With r2SCAN meta-GGA, we obtain for the (110) surface of MnFe4Al3 in P4/mmm, No. 123 (thickness t = 7.9 Å) (remark: doubtful) a surface energy γ of 1.4 J/m2.
Calculations on MgAs4 in P2_1/c, No. 14 with r2SCAN meta-GGA yield an effective mass of electrons of 0.32 m₀.